Computed values

A top Sn atom (originally bonded to 5 O) carrying 4 acac (the surface has 4 H on its O atoms) on (110)-oriented rutile SnO2 with a bare surface (1.29 nm² cell) was studied in r2SCAN+rVV10 (remark: a state may be metastable; crowded by its periodic images; sensitive to the slab's thickness), where its atoms-in-molecules (AIM) Bader charge of Sn equals 2.68 e, its total ligand charge by Bader partitioning equals -2.67 e, its outward displacement of the Sn atom equals 3.60 angstrom, its shortest Sn-surface bond distance, d_min equals 2.02 angstrom and its remaining back-bond count of the Sn atom to the surface equals 1.